Computed values

r2SCAN ΔSCF on HSE06 geometries run on (001)Si/SiO2 structure (model no. 2), Si atom (bonded to 1 O at 1.66 Å and 3 Si at 2.33 to 2.47 Å; 1.4 Å from the defect's centre; 0.3 Å into the amorphous SiO2 from the interface) at an O vacancy (charge 0; 1.4 Å into the amorphous SiO2 from the interface) in a stack (remark: atoms' shifts narrowly missed their lab check; one small model of the interface; the frozen core made Si's shifts 12% too large in test molecules; includes this model's interface dipole) finished: Si 2p binding energy minus its mean over interior atoms of the silicon without the defect = 1.21 eV